DFT results

Crystal, Space group, System, Functional, Remark, Surface energy [J/m²]
Ba3Rh2O9, R-3c, (01-12) surface, DFT (r2SCAN), -, 0.51
ScHfRe3Al, No. 186, (10-13) surface plane, DFT-PBEsol, -, 2.72
La2Sc5Zr3C2N8, No. 8, (100) surface plane, DFT (r2SCAN), -, 0.45
GaAl2GeSiAs3, R3m, (11-20) surface, DFT (r2SCAN), -, 0.97
Sr4Mg2WTeO12, No. 2, (10-2) surface plane, r²SCAN+rVV10, -, 1.55
(NH4)3LiSn4F12, No. 1, (11-1) surface plane, DFT (r2SCAN), -, 0.10
CdSiP2, No. 33, (320) surface plane, r²SCAN+rVV10, may be polar, 0.92
CuBe3AlO5, No. 160, (11-20) surface plane, DFT (r2SCAN), -, 1.55
KAgSc2O4, No. 164, (01-11) surface plane, r²SCAN+rVV10, -, 1.00
Co2NiSn3, No. 65, (110) surface plane, DFT (r2SCAN), -, 1.10
MgCdSiS4, No. 82, (101) surface plane, r²SCAN+rVV10, -, 0.47
chalcopyrite AgGaS2, No. 122, (101) surface plane, r²SCAN+rVV10, -, 0.61